DFT (LDA) predicts that PuSn2 in Cmmm has a density of electronic states g(E) within roughly 0.4 eV on either side of the Fermi level of 2.411 states/eV per atom and a maximum spin magnetic moment on a single atom of 4.966 μ_B. AM05 predicts that tetragonal TiVO₄ in I4₁md, no. 109 has a density of electronic states g(E) within roughly 0.4 eV on either side of the Fermi level of 0.332 states/eV per atom, a spin polarisation in the vicinity of the Fermi level of 81.95 % and a maximum spin magnetic moment on a single atom of 0.923 μ_B. DFT-HSE06 predicts that monoclinic RhCu₁₁ in C2/m, no. 12 has a density of electronic states g(E) within roughly 0.4 eV on either side of the Fermi level of 0.276 states/eV per atom. DFT-PBEsol gives monoclinic CrZrN₂ in C2/m, no. 12 (parallel (FM) spin order) a density of electronic states g(E) within roughly 0.4 eV on either side of the Fermi level of 0.323 states/eV per atom, a spin polarisation in the vicinity of the Fermi level of -27.47 % and a maximum spin magnetic moment on a single atom of 2.204 μ_B. MVS gives orthorhombic SrScS₂ in Imma, no. 74 (ordered C2/m structure) a density of electronic states g(E) within roughly 0.4 eV on either side of the Fermi level of 0.423 states/eV per atom. DFT-HSE06 predicts that Pd2AuTe6 in P-31c has a density of electronic states g(E) within roughly 0.4 eV on either side of the Fermi level of 0.444 states/eV per atom. AM05 gives tetragonal LaY₃Ag₄O₄ in I4mm, no. 107 ((100) biaxial strain, ε∥ = +2%, ε⊥ = 0) a density of electronic states g(E) within roughly 0.4 eV on either side of the Fermi level of 0.260 states/eV per atom. DFT-PBEsol predicts that tetragonal Ni₃PdPt₄Pb₄ in I4mm, no. 107 has a density of electronic states g(E) within roughly 0.4 eV on either side of the Fermi level of 0.763 states/eV per atom. DFT-PBEsol predicts that CoPt7Ge4 in Pm (+3% biaxial strain in the (001) plane, other dimensions held) has a density of electronic states g(E) within roughly 0.4 eV on either side of the Fermi level of 0.429 states/eV per atom and a mean in-plane stress (negative in compression) of 10.69 GPa. HSEsol predicts that monoclinic Sr₄CoNi₃Ga₈ in Cm, no. 8 has a density of electronic states g(E) within roughly 0.4 eV on either side of the Fermi level of 0.429 states/eV per atom. AM05 predicts that orthorhombic Mo₃RuIrPt in Amm2, no. 38 has a density of electronic states g(E) within roughly 0.4 eV on either side of the Fermi level of 0.792 states/eV per atom. DFT (LDA) predicts that rhombohedral MgVO₃ in R3̄, no. 148 (ISPIN = 1) has a density of electronic states g(E) within roughly 0.4 eV on either side of the Fermi level of 0.775 states/eV per atom. rev-vdW-DF2 gives WTiSSe3 in C2/m (at 2 GPa) a density of electronic states g(E) within roughly 0.4 eV on either side of the Fermi level of 0.616 states/eV per atom. DFT-PBEsol gives Zn6Se5Te in P-3m1 a density of electronic states g(E) within roughly 0.4 eV on either side of the Fermi level of 0.209 states/eV per atom. DFT-HSE06 predicts that HfZn3AlGa2 in C2/c has a density of electronic states g(E) within roughly 0.4 eV on either side of the Fermi level of 0.217 states/eV per atom. mBEEF predicts that NbPdSi in Pnma (+2% biaxial strain in the (001) plane) has a density of electronic states g(E) within roughly 0.4 eV on either side of the Fermi level of 0.526 states/eV per atom.